DFT results

HSE06 run on dangling bond on an In atom bonded to two As and one O, close to the interface of In-terminated InAs(001) with Al2O3, 0.7 Å into the InAs from interface 2, the lower cation-terminated (001) face of InAs against Al2O3, total charge +1, reaction: In-H → bare In + H in a nearby bond (remark: one path at one site in one model; the atom ends bonded to another, not bare; may include a change elsewhere in the stack; not checked against measurements) finished: final-state energy vs. neutral passivated site plus a hole at E_V of InAs = -0.41 eV